First-principles data

r²SCAN molecular dynamics predicts that the recoil ejection of HfCl3 from the surface of bare a-HfO$_2$ modified by 2:1 Cl-for-O replacement (5.0/nm²) (HfCl$_3$ given 2.429 eV along the outward surface normal as one unit, bound by 1 Hf-O and 2 Hf-Cl bonds, Hf 1.94 Å beneath the top atom, 1.19 nm² cell, T = 0 K, one MD run, leaving fragment counted as the kicked atoms and any ligands that stayed on them, without those that detached) (remark: may be off, as the trajectory didn't conserve energy well; a learned potential made the glass) has a force pulling the departing fragment back (at 41.04 fs) of 1.60 eV/Å, a force pulling the departing fragment back (at 92.04 fs) of 0.82 eV/Å, a force pulling the departing fragment back (at 152.04 fs) of 1.23 eV/Å, a force pulling the departing fragment back (at 239.04 fs) of -0.65 eV/Å, a force pulling the departing fragment back (at 356.03 fs) of -0.06 eV/Å and a force pulling the departing fragment back (at 500.03 fs) of -0.24 eV/Å.
r²SCAN molecular dynamics gives the recoil ejection of Si(OH)2 from the surface of HF-modified α-quartz SiO$_2$(0001) (initially bare, siloxane-bridged, 4.9 HF/nm²) (19.47 eV recoil of Si(OH)$_2$ as a whole along the outward surface normal, 2 Si-O bonds to the surface, Si 1.32 Å below the highest atom, 1.44 nm² cell, 0 K, single trajectory, departing fragment = kicked atoms plus any ligands still attached, minus any atoms that broke away) a force pulling the departing fragment back (at 110.17 fs) of 0.68 eV/Å, a force pulling the departing fragment back (at 140.72 fs) of 2.29 eV/Å and a force pulling the departing fragment back (at 176.39 fs) of -3.84 eV/Å.
r²SCAN molecular dynamics gives the recoil ejection of Cl from the surface of Si0.5Ge0.5(100)-(2×1), with one H on each dimer atom, then modified (added HCl: 4.9 per nm²) (kick along the outward normal to the Cl atom, which has 1 Cl-Si bond to the surface and is outermost, 1.22 nm² cell at 0 K, one trajectory after a recoil of 4.294 eV, the departing fragment being the kicked atoms with any ligands that hung on them, less any that have broken away) a force pulling the departing fragment back (at 10.64 fs) of 2.02 eV/Å, a force pulling the departing fragment back (at 23.37 fs) of 2.51 eV/Å, a force pulling the departing fragment back (at 38.77 fs) of 2.66 eV/Å, a force pulling the departing fragment back (at 80.57 fs) of -1.61 eV/Å and a force pulling the departing fragment back (at 131.17 fs) of 1.22 eV/Å.
r²SCAN molecular dynamics gives the recoil ejection of WH from the surface of pristine W(110) after an uptake of 28.3 H atoms nm⁻² (kick along the outward normal to the group WH as a whole, which has 10 W-W and 4 W-H bonds to the surface and whose W lies 1.73 Å below the highest atom, 0.85 nm² cell at 0 K, one trajectory after a recoil of 11.28 eV, the departing fragment being the kicked atoms with any ligands that hung on them, less any that have broken away) a force pulling the departing fragment back (at 178.2 fs) of 2.03 eV/Å, a force pulling the departing fragment back (at 249.14 fs) of 1.08 eV/Å, a force pulling the departing fragment back (at 332.56 fs) of 0.95 eV/Å and a force pulling the departing fragment back (at 420.19 fs) of -0.72 eV/Å.